{"formula": "InGaZnO₄ (amorphous, low density, 4.75 g/cm³)", "case": "O atom (bonded to 2 In and 1 Ga; 3.30 Å from the defect) at an O vacancy holding two H (charge +2; as one H on metal and a hydroxyl; the missing O was bonded to 2 In, 1 Ga and 1 Zn; nearest metals Ga at 1.9 Å, In at 2.2 Å, In at 2.6 Å, Zn at 2.6 Å and Zn at 3.5 Å)", "xc": "HSE06 on r2SCAN geometries", "remark": "such values missed their lab check; a learned potential made the glass", "oxygen-17 quadrupolar coupling C_Q [MHz]": -5.65}